First-principles data

vdW-DF-cx run on Cl₆InLu (C2/c) (remark: doubtful) finished: hole mass (harmonic mean over directions) = 1.329 m_e
WC run on K2LiBi (Cmcm) finished: hole mass (harmonic mean over directions) = 1.445 m_e
DFT-r2SCAN run on ferroelectric lithium tantalate (R3c), +2.25% shear, axes [0001] and [112̄0] (remark: doubtful) finished: hole mass (harmonic mean over directions) = 2.100 m_e
r2SCAN+rVV10 run on As₂Os₂SeTe (P1̄) finished: hole mass (harmonic mean over directions) = 0.592 m_e